First-principles data

## TaNiGa2 in I4/mmm
r²SCAN results
density of states within about 0.2 eV of the Fermi level: 1.077 states/eV per atom
mean Fermi velocity: 2.363 10⁵ m/s

## ZrTiMo2Si4 in No. 25
GGA-PBE results
density of states within about 0.2 eV of the Fermi level: 0.648 states/eV per atom

## VAlB4 in No. 47
LAK results
density of states within about 0.2 eV of the Fermi level: 0.293 states/eV per atom

## VPt2Se6 in No. 12
PBE+D3(BJ) results
density of states within about 0.2 eV of the Fermi level: 0.464 states/eV per atom
spin polarisation near the Fermi level: 65.82 %
largest spin moment on one atom: 1.416 μB

## La2BiNiO6 in P4/mmm
GGA-PBEsol results
density of states within about 0.2 eV of the Fermi level: 0.236 states/eV per atom
spin polarisation near the Fermi level: 8.17 %

## TiPtS2Se2 in No. 10, cell parameters taken from SnPtS2Se2
PBE+D3(BJ) results
remark: doubtful
density of states within about 0.2 eV of the Fermi level: 0.329 states/eV per atom

## HfTa2ZrSi4 in Pmm2, +3% biaxial strain in the (001) plane
r²SCAN results
density of states within about 0.2 eV of the Fermi level: 0.353 states/eV per atom
energy relative to the unstrained cell: 19.98 meV/atom
mean in-plane stress, positive in tension: 6.382 GPa

## As4O4SeTe in No. 12
GGA-PBEsol results
density of states within about 0.2 eV of the Fermi level: 0.027 states/eV per atom

## antifluorite magnesium stannide in No. 225
WC results
density of states within about 0.2 eV of the Fermi level: 0.084 states/eV per atom

## Sc4YN5 in No. 139
GGA-PBE results
density of states within about 0.2 eV of the Fermi level: 0.021 states/eV per atom

## Bi2FeAlO6 in No. 123, 6 GPa
optB88-vdW results
density of states within about 0.2 eV of the Fermi level: 0.325 states/eV per atom
spin polarisation near the Fermi level: -60.19 %

## Ta2Si (ditantalum silicide) in No. 140
GGA-PBEsol results
density of states within about 0.2 eV of the Fermi level: 0.553 states/eV per atom

## HfZrCN in R3m
r²SCAN results
density of states within about 0.2 eV of the Fermi level: 0.232 states/eV per atom
mean Fermi velocity: 8.856 10⁵ m/s

## SnSb7 in R3m, +1% uniaxial strain along [11-20]
GGA-PBE results
density of states within about 0.2 eV of the Fermi level: 0.344 states/eV per atom
energy relative to the unstrained cell: 0.620 meV/atom
uniaxial stress, positive in tension: 0.490 GPa

## Mo2CoS4 in C2/m, +1% biaxial strain in the (010) plane
GFN1-xTB (tight binding) results
density of states within about 0.2 eV of the Fermi level: 0.731 states/eV per atom
energy relative to the unstrained cell: 1.989 meV/atom
mean in-plane stress, positive in tension: 1.979 GPa

## ZrTe2 (zirconium ditelluride), two-dimensional structure, strained -1.5% along both in-plane axes
rSCAN results
density of states within about 0.2 eV of the Fermi level: 0.317 states/eV per atom

## RuCuAl6 in No. 187, 2.5 GPa
GGA-PBEsol results
remark: doubtful
density of states within about 0.2 eV of the Fermi level: 0.372 states/eV per atom

## PtGe (platinum monogermanide) in No. 216, cell parameters taken from SnGe
r²SCAN results
density of states within about 0.2 eV of the Fermi level: 0.556 states/eV per atom
mean Fermi velocity: 7.192 10⁵ m/s

## Cu2GaN2I in I-4m2, on the lattice of Cu2AlN2I
GGA-PBEsol results
density of states within about 0.2 eV of the Fermi level: 0.426 states/eV per atom

## VMo2CrN4 in No. 187, +3.6% [11-20]/[0001] shear strain
GGA-PBE results
density of states within about 0.2 eV of the Fermi level: 0.469 states/eV per atom

## NbSeTe, two-dimensional structure
GGA-PBE results
density of states within about 0.2 eV of the Fermi level: 1.023 states/eV per atom

## LaSm in No. 166
GGA-PBEsol results
density of states within about 0.2 eV of the Fermi level: 5.023 states/eV per atom
mean Fermi velocity: 0.959 10⁵ m/s
spin polarisation near the Fermi level: 69.78 %
largest spin moment on one atom: 5.808 μB

## AgIn2 in R-3m
revPBE results
density of states within about 0.2 eV of the Fermi level: 0.400 states/eV per atom
mean Fermi velocity: 10.89 10⁵ m/s

## Pb2Ga2S5 in P-3m1
r²SCAN results
density of states within about 0.2 eV of the Fermi level: 0.048 states/eV per atom

## LaPt3Ga2 in No. 191, biaxially strained by +1% in the (0001) plane
WC results
density of states within about 0.2 eV of the Fermi level: 0.358 states/eV per atom
energy relative to the unstrained cell: 2.968 meV/atom
mean in-plane stress, positive in tension: 2.676 GPa

## Pb2CuMgO4 in No. 123
LDA+U results
density of states within about 0.2 eV of the Fermi level: 0.109 states/eV per atom

## L12 VPt3, -1.5% equibiaxial strain in (111), other strain components zero
r²SCAN results
density of states within about 0.2 eV of the Fermi level: 0.918 states/eV per atom
spin polarisation near the Fermi level: 60.76 %
largest spin moment on one atom: 1.672 μB
lab value: unstrained VPt3 (phase not stated): ordered moment 1 μB (for V, 1.7 K, atomically ordered)

## rock salt tantalum carbide
r²SCAN results
density of states within about 0.2 eV of the Fermi level: 0.309 states/eV per atom
mean Fermi velocity: 9.877 10⁵ m/s

## CdIn2GeO6 in P-6m2
LAK results
density of states within about 0.2 eV of the Fermi level: 0.070 states/eV per atom

## CuSbCl2I2 in P3m1, at 1 GPa
PBE+D3+U results
density of states within about 0.2 eV of the Fermi level: 0.378 states/eV per atom

## Hf2TiNb2N5 in No. 71
r²SCAN results
density of states within about 0.2 eV of the Fermi level: 0.429 states/eV per atom

## TaWSSe3 in No. 156
GGA-PBE results
density of states within about 0.2 eV of the Fermi level: 0.434 states/eV per atom